Computed values

3C-SiC, yttrium on the carbon site, +3 charge state, Y displaced from the lattice site on relaxation, without phonon–carrier scattering; PBEsol (partly with r²SCAN force constants) + T-matrix and Boltzmann transport (remark: the same calculation in r2SCAN missed its lab check on dopants that give free carriers; the defect's scattering is probably a little low; may not be converged in the phonon mesh; from a small supercell, whose images affect the defect strongly); threshold defect concentration (lowering the lattice thermal conductivity at 300 K by 10%) 1.7e+18 cm⁻³; threshold defect concentration (lowering the lattice thermal conductivity at 300 K by 50%) 2.6e+19 cm⁻³